Calculated properties

When Mg4Zn4S3O2SeTe2 (space group Pmm2) is calculated with DFT (PBEsol) (remark: doubtful: the cell and its end members may not have kept one structure), the E_mix (ref. Zn₈S₃O₂SeTe₂ and Mg₈S₃O₂SeTe₂, both Pmm2) is 7.845 meV per atom.
We ran DFT (r2SCAN) on Mg₆O₂S₃SeTe₂Zn₂ (space group Pmm2) (remark: doubtful: the cell and its end members may not have kept one structure) and found that its E_mix (ref. Zn₈S₃O₂SeTe₂ and Mg₈S₃O₂SeTe₂, both Pmm2) is 51.90 meV per atom.
We ran DFT (r2SCAN) on Mg₃O₂S₃SeTe₂Zn₅ (space group Pmm2) (remark: doubtful: the cell and its end members may not have kept one structure) and found that its E_mix (ref. Zn₈S₃O₂SeTe₂ and Mg₈S₃O₂SeTe₂, both Pmm2) is -23.58 meV per atom.